{"formula": "reaction Ru(MeCp)2* → Ru(cyclo[C(CH2)CHCHCHCH])(MeCp)* + H* on Ru(0001)", "xc": "harmonic transition-state theory on RPBE//rev-vdW-DF2", "remark": "an adsorbate's ring lies on the surface, and has nearly left its metal", "log10 of the reverse reaction rate per site in s⁻¹ at unit coverages and 300 °C": -0.8}
{"formula": "step NH3* → NH2* + H* on hfac-precovered Ir(111) (1.9 hfac/nm²)", "case": "1.61 nm² cell, hfac: hexafluoroacetylacetonate", "xc": "harmonic transition-state theory on optB88-vdW//rev-vdW-DF2", "remark": "the same calculation in rev-vdW-DF2 missed its lab check on clean surfaces' barriers; the layer rearranges into a higher form than its reference, and a lower one may exist", "log10 of the reverse reaction rate per site in s⁻¹ at unit coverages and 300 °C": 4.9}